Calculated properties

[r2SCAN+rVV10] CsH in Cmcm, No. 63: mass per unit volume = 3.95 g cm⁻³, energy above the convex hull of competing phases = 16 meV atom⁻¹, E_coh = 1.84 eV per atom [experiment: CsH (Fm-3m): cohesive energy 82 kcal/mol; CsH (cubic, Fm-3m): density 3.42 g/cm³ (298 K)]
[r2SCAN] Gd2SiO in R-3m, No. 166: mass per unit volume = 7.63 g cm⁻³, energy above the convex hull of competing phases = 314 meV atom⁻¹, E_coh = 5.58 eV per atom, density of states at the Fermi level = 0.49 per eV per atom
[r2SCAN] OsUSi in P63/mmc, No. 194: mass per unit volume = 13.79 g cm⁻³, energy above the convex hull of competing phases = 84 meV atom⁻¹, E_coh = 6.58 eV per atom, density of states at the Fermi level = 0.88 per eV per atom
[PBE] Os7Ta3Ti4 in P4/mmm, No. 123: mass per unit volume = 15.93 g cm⁻³, energy above the convex hull of competing phases = 2 meV atom⁻¹, E_coh = 7.97 eV per atom, density of states at the Fermi level = 0.63 per eV per atom
[r2SCAN] CrRb2F5 in Cmcm, No. 63: mass per unit volume = 3.55 g cm⁻³, energy above the convex hull of competing phases = 20 meV atom⁻¹, E_coh = 4.31 eV per atom
[r2SCAN] Lu2Co2Sn in P4/mbm: mass per unit volume = 10.29 g cm⁻³, E_coh = 4.62 eV per atom, density of states at the Fermi level = 0.522 per eV per atom
[r2SCAN+U] CrLiF3 in Cc, No. 9: mass per unit volume = 3.40 g cm⁻³, energy above the convex hull of competing phases = 65 meV atom⁻¹
[r2SCAN+rVV10] Gd4NaAs3S2 in R-3m, No. 166: mass per unit volume = 6.39 g cm⁻³, energy above the convex hull of competing phases = 42 meV atom⁻¹, E_coh = 5.22 eV per atom, density of states at the Fermi level = 0.03 per eV per atom